With r²SCAN, we obtain for Cu2Mg(PO4)2 (C2) a mean electron effective mass of 44.00 electron masses. With r2SCAN+rVV10, we obtain for C26H18I2N2Pd (P-1) a mean electron effective mass of 4.10 electron masses. With r2SCAN+rVV10, we obtain for C15H17FN2O2 (P-1) a mean electron effective mass of 4.30 electron masses. With r2SCAN+rVV10, we obtain for CPONCl2 (P21/c) a mean electron effective mass of 3.80 electron masses.